DFT results

V_N carrying 2 extra F atoms near the Si3N4 interface with the polar faces of GaN, Si3N4/GaN interface #1 (Ga-polar, (0001)), 1.2 Å on the amorphous Si3N4 side; HISS (remark: one site in one model; not checked against measurements); passivation reaction energy relative to F2 molecules, with the Fermi level at GaN midgap (negative if exothermic): -9.26 eV; passivation reaction energy (negative if exothermic) from 2 HF, releasing H2 (Fermi level at mid-gap of GaN): -3.18 eV
nitrogen substituting for oxygen together with added fluorine near the amorphous Al2O3/amorphous InGaZnO4 interface, 0.2 Å into the a-InGaZnO4 from interface 1; HISS (remark: one site in one model; includes a wider rearrangement of the stack; its depth differs with its charge; not checked against measurements); passivation reaction energy referenced to F2 molecules, with the Fermi level at mid-gap of amorphous InGaZnO4 (negative = exothermic): -3.14 eV; DFT reaction energy of HF passivation with 1/2 H2 by-product, EF at mid-gap in amorphous InGaZnO4 (negative values exothermic): -0.10 eV
O vacancy with 2 added F atoms near the monoclinic HfO2(001)/amorphous SiO2 interface, d = 0.7 Å from interface 1 into m-HfO2; DFT-r2SCAN (remark: one site in one model; not checked against measurements); passivation reaction energy (negative if exothermic) exchanging atoms with F2 molecules (Fermi level at mid-gap of monoclinic HfO2): -8.53 eV; passivation reaction energy (negative if exothermic) from 2 HF, releasing H2 (Fermi level at mid-gap of monoclinic HfO2): -2.90 eV
V_O–F pair near the orthorhombic Hf0.5Zr0.5O2(100)/amorphous SiO2 heterointerface, 3.0 Å from interface 1, on the orthorhombic Hf0.5Zr0.5O2 side; HISS (remark: one site in one model; a nearby site is lower; a lower state of another sort isn't counted; not checked against measurements); passivation ΔE (exothermic negative) for atom exchange with F2 molecules, Fermi level at mid-gap in orthorhombic Hf0.5Zr0.5O2: -4.87 eV; passivation reaction energy (negative if exothermic) from HF, releasing 1/2 H2 (Fermi level at mid-gap of orthorhombic Hf0.5Zr0.5O2): -1.83 eV
O vacancy with added F near the SiO2/Si(001) interface (model 3), 0.4 Å into the a-SiO2 from interface 1; HISS (remark: one site in one model; the passivant doesn't stay bonded at the defect; its rebonding leaves an atom further out short of a bond; its depth differs with its charge; not checked against measurements); ΔE_pass (molecular F2 reference, EF at Si midgap, negative if exothermic): -3.98 eV; reaction energy for passivation by HF with release of 1/2 H2 (EF at Si mid-gap, negative = exothermic): -0.94 eV
an As vacancy with added 2 F near the interface of Al2O3 on Ga-terminated GaAs(001), 1.7 Å into the GaAs from interface 1, the upper cation-terminated (001) face of GaAs against Al2O3; HISS (remark: one site in one model; the defect moves or rebonds away from this site; includes a wider rearrangement of the stack; a lower state of another sort isn't counted; not checked against measurements); passivation reaction energy relative to F2 molecules, with the Fermi level at GaAs midgap (negative if exothermic): -8.72 eV; passivation reaction energy (negative if exothermic) from 2 HF, releasing H2 (Fermi level at mid-gap of GaAs): -2.64 eV
•N≡Ga2Al dangling bond with an added F, near the interface of Si3N4 on polar-face Al0.25Ga0.75N, 1.1 Å inside Al0.25Ga0.75N from interface 2, Si3N4/Al0.25Ga0.75N on the (000-1) N face; DFT-HSE06 (remark: one site in one model; the site was built around H, so may be tight; a lower structure may be missing; the passivant doesn't stay bonded at the defect; the defect moves or rebonds away from this site; its depth differs with its charge; not checked against measurements); passivation reaction energy relative to F2 molecules, with the Fermi level at Al0.25Ga0.75N midgap (negative if exothermic): -2.10 eV; reaction energy of passivation by HF with 1/2 H2 released (negative if exothermic), EF at mid-gap of Al0.25Ga0.75N: 0.80 eV
missing O atom with F added, near the boundary of amorphous La2O3 on amorphous SiO2, 6.1 Å into the a-La2O3 from interface 1; HISS (remark: one site in one model; a nearby site is lower; a lower state of another sort isn't counted; a lower structure may be missing; includes a wider rearrangement of the stack; not checked against measurements); passivation reaction energy referenced to F2 molecules, with the Fermi level at mid-gap of amorphous La2O3 (negative = exothermic): -5.41 eV; DFT reaction energy of HF passivation with 1/2 H2 by-product, EF at mid-gap in amorphous La2O3 (negative values exothermic): -2.36 eV
V_S–F complex near the a-Al2O3/1L-MoS2 interface, d = 1.5 Å from interface 1 into ML MoS2; HISS (remark: one site in one model; not checked against measurements); passivation reaction energy (exothermic negative), exchanging atoms with F2 gas molecules, Fermi level at mid-gap of monolayer MoS2: -3.82 eV; passivation reaction energy (negative if exothermic) from HF, releasing 1/2 H2 (Fermi level at mid-gap of monolayer MoS2): -0.78 eV